First-principles data

Q: What does r2SCAN give for HfTaF6 [Fm-3m] (remark: doubtful: a missing or small moment may come from starting with too little spin, or none)?
A: The minimum optical phonon frequency ω_min at the Γ point (imaginary modes negative) is 79.33 cm⁻¹.

Q: What does SevenNet-l3i5+D3(BJ) (machine-learned potential) give for MgSeO4 [I-4] (-0.75% biaxial strain in the (001) plane)?
A: The E_strained − E_unstrained is 0.058 meV atom⁻¹ and the half-trace of the in-plane stress tensor (compression negative) is -0.067 GPa.

Task: estimate the PBEsol result for tetragonal Hf4FeNi [P4/mmm] (on the lattice of Ti4FeNi).
Answer: minimum optical phonon frequency ω_min at the Γ point (imaginary modes negative) 69.94 cm⁻¹

Q: What does r2SCAN give for hexagonal HfOsP [P-62m]?
A: The mean density of states in a window of roughly ±0.2 eV centred on EF is 0.540 states/eV per atom.

Task: estimate the HSE06 result for tetragonal Nb3Cu2Al [P4/mmm].
Answer: calculated band-gap energy 0.00 eV

Q: What does r2SCAN give for cubic Cs3SeO4F [P-43m] (on the lattice of Cs3TeO4F)?
A: The minimum optical phonon frequency ω_min at the Γ point (imaginary modes negative) is 25.55 cm⁻¹.

Q: What does LDA give for tetragonal Rb2AlH5 [P4/mmm]?
A: The θD from the mean sound velocity is 341.8 K.

Task: estimate the r2SCAN result for tetragonal Ca2NiN2 [I4/mmm].
Answer: calculated band-gap energy 0.93 eV